Computed values

| Crystal | Space group | Case | Theory | Result |
|---|---|---|---|---|
| SbS₂ | C2/m | +3% biaxial strain in the (001) plane, other dimensions held | r²SCAN+D3(BJ) | CBM effective mass 0.75 m_0 |
| Sr₂WTiO₆ | C2/m | - | TM | ΔE_f -2.89 eV/atom |